Calculated properties

Ru(0001) with one hcp-bound O atom per four top-layer Ru atoms (2×2 periodicity), Al atom (bonded to C and 2 Cl, and to O of the surface) of intact adsorbed AlMeCl2, surface coverage 0.99 nm⁻²
functional: PBEsol ΔSCF on r2SCAN+rVV10 geometries
remark: its lab check passed, but had no case like this; its calibration, in a metal, may not carry over
Al 2p3/2 binding energy (referenced to the Fermi level, calibrated to one measured line): 74.02 eV

Ge(100)-(2×1) with the dangling bond of every dimer atom saturated by one H, N atom (in C6H18N3Sn; bonded to 2 C and Sn; one of 3 alike) of the adsorbed product of the step Ge-H* + Sn(NMe2)4 → Ge-Sn(NMe2)3* + HNMe2, surface coverage 0.78 nm⁻²
functional: PBEsol ΔSCF on r2SCAN+rVV10 geometries
remark: not checked against measurements; the product may have lower forms
N 1s binding energy shift with respect to N bound to 2 C and one Sn in gas-phase TDMASn: -1.22 eV

ZnS (zinc sulphide) in F-43m, cubic, (111)[11-2] shear loading, all other σ_ij = 0
functional: r²SCAN
volumetric strain at a shear strain of 21%: -1.4 %
volumetric strain at a shear strain of 24.5%: -1.8 %
volumetric strain at a shear strain of 28%: -2.4 %
volumetric strain at a shear strain of 31.5%: -3.1 %
volumetric strain at a shear strain of 35%: -3.8 %
volumetric strain at a shear strain of 38.5%: -4.5 %

protonolysis reaction Ta(CH3)2Cl3(g) + HCl(g) → Ta(CH3)Cl4(g) + CH4(g)
functional: PBE0-D3(BJ)//ωB97X-D3(BJ)
remark: the same calculation in ωB97M-V missed its lab check on transition metals' reaction enthalpies
Δ_rH(298 K): -140.7 kJ/mol

the aqueous cleavage of the Si-N bond of Si(NHSiH3)(NH2)2-NH2 (a cluster model of silicon nitride) by H2F3⁻, 3 further explicit waters, etchant at 1 mol/L, an alternative to the lowest path found, associative path
functional: LC-ωPBE-D3(BJ)/SMD//B3LYP-D4
remark: this method missed its lab check; ωB97M-V's Si-N barriers are far below those from measured etch rates
maximum Gibbs energy rise from the reactants or any minimum to a later transition state at 25 °C: 28.8 kJ/mol

protonolysis reaction BCl3(g) + HBr(g) → BBrCl2(g) + HCl(g)
functional: ωB97M-V//ωB97X-D3(BJ)
Eckart-barrier tunneling enhancement factor at the highest saddle point at 100 °C: 1.8
Eckart-barrier tunneling enhancement factor at the highest saddle point at 200 °C: 1.4
Eckart-barrier tunneling enhancement factor at the highest saddle point at 300 °C: 1.3
Eckart-barrier tunneling enhancement factor at the highest saddle point at 400 °C: 1.2

Ge4SeS3 in P-1, interstitial Cr, an ordered alloy, with the pure elements as reservoirs
functional: r2SCAN+rVV10 with HSE06 band edges
remark: a lower state may be missing; not checked against measurements
ΔH_f (E_F = E_VBM + E_g/2): 1.08 eV
thermodynamically stable charge state at E_F = E_VBM + E_g/2: 1 e

Al8SbAs7 in F-43m, interstitial Si, an ordered alloy
functional: r2SCAN with HSE06 band edges
remark: a lower state may be missing; a charge may not be stable
ZPL for capture of a valence-band hole (initial charge state +1): 1.10 eV

Mo2C in Pbcn, Sn on C's site, rich limits set by the pure elements or spontaneous vacancies, ignoring other compounds
functional: PBEsol on r2SCAN geometries
remark: not checked against measurements
solution energy of Sn under Mo-rich conditions, relative to bulk Sn: 6.91 eV
solution energy of Sn under C-rich conditions, relative to bulk Sn: 7.52 eV

amorphous Si4O5N2, reaction Si-O + HBr → Si-Br + H-O of one molecule with one Si-O bond, mean over 3 typical bonds
functional: r2SCAN+rVV10
remark: this method missed its lab check on reaction energies; a learned potential made the glass; at some sites the attacked bond doesn't fully break
net reaction energy E_rxn (reference: molecule in vacuum and empty glass matrix, negative values favorable): 1.68 eV

bare rhodium (111) substrate, band of the C-H stretch of CH bonded to two C and Rh (the lower in wavenumber of 2 such; one mode per cell) at the reacting site after the step RuCp2 → Ru(C5H5)* + C5H5*, supercell cross-section 1.0 nm²
functional: rev-vdW-DF2
remark: not checked against measurements; the product may have lower forms
out-of-plane IR intensity per cell: 0.4 km/mol

isolated Au adatom on strained Al(111) (in-plane ε_xx = ε_yy = −3%)
functional: PBEsol
remark: the same calculation in r2SCAN+rVV10 missed its lab check on metal adatoms
E_ad, free-atom reference (negative for exothermic adsorption): -3.561 eV

beta-silicon nitride, Rh-on-Si substitution, net charge -1, spin quantum number 1, approx. C1 local symmetry
functional: r2SCAN on HSE06 geometries
total net spin on nitrogen atoms: 0.67 electrons
total net spin on rhodium atoms: 1.22 electrons
total net spin on silicon atoms: 0.11 electrons

an O vacancy near the interface of amorphous Al2O3 on ZnO(11-20), 2.4 Å into the ZnO from interface 2, at a site bonded to 4 Zn, Fermi level at the VBM of ZnO, against O2 molecules
functional: HSE06
remark: one site in one model; not converged with the cell's size; not checked against measurements
E^f (q = +2): -0.05 eV
E^f (q = +1): 2.11 eV
E^f (q = 0): 3.89 eV

sapphire (aluminum oxide), Cl–Y complex (Cl_O–Y_Al), charge +2, spin 1/2, about C1 symmetry, nucleus: Al with 5 O at 1.78 to 2.02 Å, 2.37 Å from the atom with the most spin
functional: r2SCAN on HSE06 geometries
aluminum-27 nuclear quadrupole coupling eQV_zz/h: -7.92 MHz
site spin magnetisation (Voronoi-cell integration): -0.003 electrons

O on N's site with added H near the interface of pseudomorphic Al0.25Ga0.75N on GaN(0001), 3.4 Å into the Al0.25Ga0.75N from interface 1, the Ga face, (0001), of GaN against Al0.25Ga0.75N
functional: r²SCAN
remark: one site in one model; not checked against measurements
binding energy (positive if bound) relative to interstitial H 5.0 Å into the Al0.25Ga0.75N (Fermi level at the CBM of GaN): 0.56 eV